{"formula": "initially bare Ru(0001), then modified (added Cl: 4.0 per nm²)", "case": "recoil ejection of RuCl from the surface, kick along the outward normal to the group fragment of 1 Ru and 1 Cl as a whole with ligands that it shared with its neighbours, which has 9 Ru-Ru and 2 Cl-Ru bonds to the surface and whose Ru lies 1.95 Å below the highest atom, 0.76 nm² cell at 0 K", "xc": "r²SCAN", "remark": "this method missed its lab check on differences between elements' cohesive energies", "frozen-atom removal energy (to take neutral fragment of 1 Ru and 1 Cl far away with every atom frozen) [eV]": 8.73}
{"formula": "cubic Y2O3", "sg": "Ia-3", "case": "Si on Y's site next to a vacancy of O, charge +2, C1 symmetry, local vibrational mode: the 2nd highest of 4", "xc": "HSE06 at r2SCAN's lattice", "remark": "its lab check passed, but had no case like this", "harmonic wavenumber [cm-1]": 788}
{"formula": "Cl loss from adsorbed AlCl3 to give AlCl2* and Cl* on the Al/Ir termination of IrAl(110) after preadsorption of 2.9 CH2CHCH2/nm²", "case": "surface cell area 1.02 nm²", "xc": "harmonic transition-state theory on r2SCAN+rVV10//rev-vdW-DF2", "remark": "the same calculation in rev-vdW-DF2 missed its lab check on clean surfaces' barriers; the saddle has no imaginary mode on a rigid slab; may be too fast, as any rise to the separated fragments isn't counted", "log10 of the forward rate constant in s⁻¹ (200 °C)": 6.4, "log10 of the forward rate constant in s⁻¹ (300 °C)": 7.4, "log10 of the forward rate constant in s⁻¹ (400 °C)": 8.2, "log10 of the reaction probability per collision from the gas (300 °C, if the layer doesn't block it)": 0.0}
{"formula": "hexagonal lanthanum(III) oxide", "sg": "No. 164", "case": "Fe at the La position, charge +1, spin 3, about Cs symmetry, nucleus: O with 1 Fe at 1.91 Å and 3 La at 2.50 to 2.62 Å, 1.91 Å from the atom with the most spin", "xc": "PBEsol on HSE06 geometries", "remark": "not a gapped ground state in this method", "isotropic ¹⁷O hyperfine coupling a [MHz]": -5.95, "axial ¹⁷O hyperfine coupling b (A∥ = a + 2b) [MHz]": -0.78, "quadrupole coupling eQVzz/h of ¹⁷O [MHz]": -1.56, "net spin on the atom (in its Voronoi cell) [electrons]": 0.233}
{"formula": "4H-SiC", "sg": "P63mc", "case": "Cl on C's site next to Ga on Si's site, 4H polytype, charge +1, spin 1/2, on the hexagonal site of C and the hexagonal site of Si, about Cs symmetry", "xc": "HSE06", "net spin on all the C atoms [electrons]": 0.28, "net spin on all the Cl atoms [electrons]": 0.02, "net spin on all the Ga atoms [electrons]": 0.00, "net spin on all the Si atoms [electrons]": 0.69}
{"formula": "one adsorbed hafnium atom at a step with a triangular microfacet (B type) on the (111) surface of copper", "xc": "transition-state theory on r2SCAN+rVV10", "remark": "this method missed its lab check on barriers; the adatom is metastable, as it's lower once it enters or rearranges the surface", "rate per path of descending the step by a hop (25 °C) [s⁻¹]": 4.2e-09, "rate per path of descending the step by a hop (100 °C) [s⁻¹]": 5.4e-05, "rate per path of descending the step by a hop (250 °C) [s⁻¹]": 2.6, "rate per path of descending the step by a hop (400 °C) [s⁻¹]": 1000}
{"formula": "gaseous SnCl2I2", "case": "name: dichlorodiiodotin", "xc": "G0W0@ωB97X-D3(BJ)//ωB97X-D3(BJ)", "binding energy of occupied level 1 (counted from the highest, with levels of like energy grouped) [eV]": 10.4}
{"formula": "the reaction ScCp2Cl* → ScCpCl* + (Cp)* on Al/Sc-terminated Al3Sc(111) precovered with 6.9 CH3 per nm²", "case": "2.03 nm² cell", "xc": "harmonic transition-state theory on rev-vdW-DF2", "remark": "this method missed its lab check on clean surfaces' barriers; the barrier may be far too high, as the path may not begin at the reactant's lowest pose; DFT didn't follow the whole path; may be too fast, as any rise to the separated fragments isn't counted", "log10 of the forward rate constant in s⁻¹ (200 °C)": -6.7, "log10 of the forward rate constant in s⁻¹ (300 °C)": -3.4, "log10 of the forward rate constant in s⁻¹ (400 °C)": -1.1, "log10 of the reaction probability per collision from the gas (300 °C, if the layer doesn't block it)": -15.0}
{"formula": "cobalt substituted for nickel at the (111) twin boundary in MnP-structured NiSi", "case": "substitutional at the most open Ni site, one solute per 1.14 nm²", "xc": "r²SCAN", "remark": "not checked against measurements", "segregation energy from a substitutional site in bulk NiSi (negative if bound) [eV]": 0.25}
{"formula": "short-circuited TiN(111)/wz-Al0.67Sc0.33N(0001)/TiN(111) heterostructure with each electrode terminated by its Ti plane", "case": "8 cation planes thick, ordered alloy with zigzag chains of the rarer cation, rock-salt TiN strained to fit the film, abrupt single-domain model, polarized from bottom to top, with one added H atom in the layer of cation plane 3 from the bottom, one per 55 Å², neutral cell", "xc": "RPBE on r2SCAN+rVV10 geometries", "remark": "not checked against measurements; the electrode is strained by up to 5.6%", "formation energy of the added H (relative to H2 at 0 K, uncorrected) [eV]": 1.65}
{"formula": "amorphous Ga-Zn-O with Ga:Zn = 1:1", "case": "Ga atom (bonded to 5 O; 3.73 Å from the defect) at an O vacancy (charge 0; the missing O was bonded to 1 Ga and 2 Zn; nearest metals Ga at 1.5 Å, Zn at 1.6 Å, Zn at 1.7 Å, Zn at 3.5 Å and Zn at 3.6 Å)", "xc": "r²SCAN", "remark": "not checked against measurements; a learned potential made the glass; with the core hole its sign may differ", "initial-state Ga 1s binding-energy shift (relative to its element's mean in the defect-free film) [eV]": -0.31, "initial-state Ga 1s binding-energy shift (relative to the same atom without the defect) [eV]": 0.03}
{"formula": "near-interface S vacancy complexed with 2 H atoms at a-HfO2/monolayer MoS2", "case": "located in the single layer of MoS2, 1.5 Å off interface #1", "xc": "TASK", "remark": "one site in one model; one charge is only metastable; its depth differs with its charge; the same calculation in HSE06 missed its lab check", "transition level above valence band of monolayer MoS2 (0/-1) [eV]": 2.34, "transition level above valence band of monolayer MoS2 (-1/-2) [eV]": 2.34}
{"formula": "tetragonal (P42/nmc) HfO2 with Sc on 3.12% of the cation sites and P on 3.12% of the cation sites", "case": "stress-free, one quasi-random Hf30ScPO64 cell", "xc": "GGA-PBEsol", "remark": "the same calculation in r2SCAN+rVV10 missed its lab check; the tetragonal cell is distorted, and is tetragonal only on average; the cell is held, and may deform if free; linear only in small fields", "mean static permittivity (at fixed strain)": 45.0, "lowest principal static permittivity (at fixed strain)": 23.0, "middle principal static permittivity (at fixed strain)": 54.2, "highest principal static permittivity (at fixed strain)": 57.6}
{"formula": "a-InGaZnO (In:Ga:Zn = 3:1:1)", "case": "In atom (bonded to 6 O; 3.24 Å from the defect) at interstitial H (charge +1; as a hydroxyl; nearest metals Ga at 2.4 Å, Zn at 2.4 Å, Zn at 2.7 Å, In at 3.0 Å and In at 3.2 Å)", "xc": "r²SCAN", "remark": "not checked against measurements; a learned potential made the glass; without the cell's charged background, about 0.2 eV higher per unit of positive charge; with the core hole its sign may differ", "initial-state In 1s binding-energy shift (relative to its element's mean in the defect-free film) [eV]": 0.25, "initial-state In 1s binding-energy shift (relative to the same atom without the defect) [eV]": 0.08}
{"formula": "(0001)-oriented β-Si3N4 with 6.0 NH2 and 6.0 NH surface species per nm²", "case": "band of the wag of NH2 bonded to Hf and Si (the 4th highest in wavenumber of 4 such; one mode per cell) at the reacting site after the step N-H* + HfBr4 → N-HfBr3* + HBr, cell area 1.5 nm²", "xc": "r2SCAN+rVV10", "remark": "not checked against measurements; the product may have lower forms; less sure, as it couples to atoms that were held", "infrared intensity (per cell, field normal to the surface) [km/mol]": 7.4}
{"formula": "Mo-decorated Σ3(112)/[1-10] STGB in fcc-Ir", "case": "dopant on Ir site, 1.38 dopant atoms/nm²", "xc": "r²SCAN", "remark": "the solute's site lies off the boundary plane", "shortest Mo-Ir distance [Å]": 2.65, "Bader charge of the Mo solute [e]": 1.21, "expansion normal to the boundary, relative to the clean one [Å]": 0.00}